Task: estimate the HSE06 on r²SCAN geometries result for an O atom (bonded to 1 Ga and 3 Zn; 3.39 Å from the defect) at an O vacancy holding one H (charge +1; as H on metal; the missing O was bonded to 2 In and 2 Zn; nearest metals In at 2.2 Å, Zn at 2.3 Å, Zn at 3.2 Å, In at 3.3 Å and Ga at 3.5 Å) in amorphous InGaZnO4 of low density (5.24 g/cm³) (remark: such values missed their lab check; a learned potential made the glass; includes a lasting rearrangement of the glass).
Answer: quadrupole coupling C_Q of ¹⁷O -3.13 MHz